{"compound": "TaNbW2S4Se4", "space_group": "P-6m2", "system": "(0001) biaxial strain, ε∥ = +1.6%, ε⊥ = 0", "method": "r2SCAN meta-GGA", "D(E) averaged from about 0.4 eV below to about 0.4 eV above EF [states/eV per atom]": 0.395}
{"compound": "Pb6S3SeTe2", "space_group": "C2/m", "method": "PET-OMAD-S (machine-learned potential)", "lowest optical phonon frequency at Γ (imaginary shown as negative) [cm⁻¹]": 22.17}
{"compound": "NaCsGeBr6", "space_group": "F-43m", "method": "DFT (PBEsol)", "ρ_calc [g cm⁻³]": 3.697, "⟨dNN⟩ [Å]": 2.686, "a-axis length [Å]": 10.84, "mean first-shell distance ⟨R⟩ for the Br site [Å]": 2.487}
{"compound": "La3FeAl2O9", "space_group": "P4/mmm", "system": "-2% uniaxial strain along [001]", "method": "DFT (PBEsol)", "D(E) averaged from about 0.4 eV below to about 0.4 eV above EF [states/eV per atom]": 0.197, "near-EF spin polarization [%]": -65.22, "max. atomic spin moment ms [μB]": 2.174, "total energy per atom referenced to zero strain [meV per atom]": 4.475, "uniaxial stress σ (positive in tension) [GPa]": -6.315}
{"compound": "W3MoO12", "space_group": "Pmm2", "system": "(001) biaxial strain, ε∥ = -4.5%, ε⊥ = 0", "method": "DFT (PBEsol)", "remark": "doubtful: the gap is so narrow that the bands may be inverted", "electron effective mass m* [m0]": 0.23}
{"compound": "RuFe3Sn4", "space_group": "R3", "method": "PET-OMat-S (machine-learned potential)", "bulk modulus B [GPa]": 82}
{"compound": "Sn2Pb3Si3", "space_group": "P3m1", "method": "MACE-MPA-0 (machine-learned potential)", "bulk modulus B [GPa]": 41}
{"compound": "Y4PO4Cl", "space_group": "C2/m", "method": "DFT (PBE)", "ΔHf [eV atom⁻¹]": -3.0}